{"compound": "La3CSb", "space_group": "P6_3/mmc, hexagonal", "method": "GGA-PBEsol", "calculated VBM–CBM gap [eV]": 0.00}
{"compound": "Cd3Hg2Se2Te3", "space_group": "Cm, monoclinic", "method": "GGA-PBEsol", "volume per atom [A^3/atom]": 31.9}
{"compound": "VWMoRu", "space_group": "F-43m, cubic", "system": "Hf_V, 1/8 substitution", "method": "GGA-PBEsol", "DOS near EF (about ±0.4 eV) [states/eV per atom]": 0.947}
{"compound": "La3ScO6", "space_group": "Amm2, orthorhombic", "system": "N_O (next to 2 Sc), 1/18 substitution", "method": "GGA-PBEsol", "net spin magnetic moment per cell [μ_B]": 1, "largest on-site spin moment [μ_B]": 0.610}
{"compound": "InGa5P3As3", "space_group": "Pmm2", "system": "neutral P vacancy (next to 3 Ga and 1 In), 24-atom cell", "method": "GGA-PBEsol", "remark": "doubtful", "net spin magnetic moment per cell [μ_B]": 0.444, "largest on-site spin moment [μ_B]": 0.043}
{"compound": "Ti2Co3NiAl10", "space_group": "Amm2, orthorhombic", "method": "r²SCAN", "DOS near EF (about ±0.4 eV) [states/eV per atom]": 0.416, "energy relative to the composition-weighted average of TiNi2Al5 and TiCo2Al5 in their I4/mmm forms [meV per atom]": 0.594}
{"compound": "LaGa6(101) surface", "space_group": "P4/nbm, tetragonal", "system": "t_film = 11.8 Å", "method": "GGA-PBEsol", "⟨dNN⟩ [angstrom]": 2.570, "extent of the slab's atomic coordinates along the surface normal [angstrom]": 11.55, "shortest interatomic distance [angstrom]": 2.414}
{"compound": "AlBN2", "space_group": "P3m1, trigonal", "system": "Vac_N× (next to 1 B), 36-atom supercell, elemental reference states", "method": "PBEsol+D3(BJ)", "remark": "doubtful: it includes the strain energy of another functional's geometry", "ΔEf [eV]": 4.73}
{"compound": "Ta3W2Mo(010) surface", "space_group": "Cmmm, orthorhombic", "system": "t_film = 13.6 Å", "method": "r2SCAN+SOC", "γ_surf [J/m2]": 3.00}
{"compound": "Mg2NiAl3", "space_group": "P6_3/mmc, hexagonal", "system": "Ca_Mg, 25% Ca doping", "method": "MS-B86bl", "DOS near EF (about ±0.4 eV) [states/eV per atom]": 0.345}
{"compound": "Sc2Cu2Zn3(100) surface", "space_group": "C2/m, monoclinic", "system": "t_film = 4.2 Å", "method": "GGA-PBEsol", "calculated VBM–CBM gap [eV]": 0.00}
{"compound": "Cu2ZnSnS4", "space_group": "I-42m, tetragonal", "system": "Hf_Zn, 1/4 substitution", "method": "GGA-PBEsol", "calculated highest occupied to lowest unoccupied eigenvalue gap [eV]": 0.000}